{"formula": "orthorhombic SnMnMg", "sg": "Pnma", "xc": "r2SCAN", "crystal density [g/cm3]": 5.14, "E_hull (compound itself excluded from the hull) [meV atom⁻¹]": 49, "cohesive energy (E_coh) [eV/atom]": 2.85, "DOS at the Fermi level [per eV per atom]": 0.06}